According to optB88-vdW//rev-vdW-DF2, Mo(OH) adsorbed on Si-terminated tetragonal MoSi2(112) (remark: the same calculation in rev-vdW-DF2 missed its lab check) has a formation energy E_f with respect to solid molybdenum and gaseous H2O and H2 of -0.86 eV.
At the r²SCAN level, nitrogen substituting for oxygen in amorphous gallium zinc oxide with Ga:Zn = 1:1 (O site, d(Ga–O) = 1.88, 1.88, 1.97 Å in the defect-free cell, EF = E_CBM, chemical potentials from ½N2 and ½O2) (remark: a learned potential made the glass; not checked against measurements, and a related check on crystals missed; a single hole may be bound too weakly; one site in one model) shows a ΔEf (charge 0) of 4.27 eV.
At the RPBE//rev-vdW-DF2 level, SiH2N(CH3)2* on the Si-terminated RhSi(011) surface (MnP structure type, axes b < a < c) (remark: the same calculation in rev-vdW-DF2 missed its lab check) shows an E_f (vs. CH4(g), NH3(g), SiH4(g), H2(g)) of 0.90 eV.
At the RPBE//rev-vdW-DF2 level, Hf(NH)I3 adsorbed on HfN(100) exposing both Hf and N atoms (remark: the same calculation in rev-vdW-DF2 missed its lab check; the program warned about an electronic state) shows a ΔEf [Hf(s), HI(g), NH3(g), H2(g) reference] of -7.13 eV.
At the HSE06 level, fluorine substituting for oxygen in amorphous indium gallium oxide with In:Ga = 2:1 (site-averaged, EF at the CBM, relative to ½F2 and ½O2) (remark: a learned potential made the glass; not checked against measurements; some of its traps are shallow in r2SCAN, and may ionise in a larger cell) shows a ΔEf (charge -1) of 1.22 eV.
At the DD-PBE0 level, interstitial O in amorphous In-Ga oxide (In:Ga = 1:5) (at a site where it rests at charge 0 as a peroxide ion, with O bonded to Ga at 1.99 Å, Ga at 2.07 Å, and O bonded to Ga at 1.88 Å, Ga at 2.34 Å, Fermi level at the conduction band minimum, against ½O2) (remark: a learned potential made the glass; not checked against measurements, and a related check on crystals missed; a single hole may be bound too weakly; one site in one model; a lower form of another sort isn't counted) shows a ΔEf (charge -1) of -1.15 eV.
At the rev-vdW-DF2 level, Al(acac)Cl adsorbed on Al/Ir-terminated IrAl(110) (acac: acetylacetonate) (remark: this method missed its lab check) shows an E_form (ref. Al(s), CH4(g), H2O(g), HCl(g), H2(g)) of 0.03 eV.
According to optB88-vdW//rev-vdW-DF2, CH3C(CH)CH adsorbed on Al/Sc-terminated Al3Sc(111) (remark: the same calculation in rev-vdW-DF2 missed its lab check) has a reaction energy of formation from gaseous CH4 and gaseous H2 of 3.02 eV.
At the HSE06 level, interstitial hydrogen near the Al2O3/Si(001) heterointerface (1.5 Å into the amorphous Al2O3 from interface 2, the lower (001) face of Si against Al2O3, bonded to 1 O at charge +1, bonded to 1 Si at charge -1, Fermi level at the VBM of Si, against H2 molecules) (remark: one site in one model; its depth differs with its charge; not checked against measurements) shows a ΔEf, charge state -1 of 1.24 eV.
At the DD-PBE0 level, interstitial O in amorphous In-Ga-O with an In/Ga atomic ratio of 1/1 (at a site where it rests at charge 0 as a peroxide ion, with O bonded to Ga at 1.95 Å, and O bonded to Ga at 1.92 Å, Ga at 1.96 Å, Fermi level at the conduction band minimum, against ½O2) (remark: a learned potential made the glass; not checked against measurements, and a related check on crystals missed; one site in one model) shows a ΔEf (charge 0) of 0.95 eV and a ΔEf (charge -2) of -1.75 eV.
According to RPBE//rev-vdW-DF2, CH3CHCH adsorbed on CoAl(110) exposing both Al and Co atoms (remark: the same calculation in rev-vdW-DF2 missed its lab check) has a reaction energy of formation from gaseous CH4 and gaseous H2 of 2.98 eV.
According to HSE06, interstitial F in a non-crystalline In-Ga-Zn mixed oxide (In:Ga:Zn = 1:4:1 by moles of metal) (site where it relaxes to a fluoride ion in charge state -1, d(F–Ga) = 1.99, 2.29 Å, d(F–Zn) = 2.08 Å, EF = E_CBM, μ_F = ½E(F2)) (remark: a learned potential made the glass; not checked against measurements; one site in one model) has a ΔEf (charge -1) of -3.78 eV.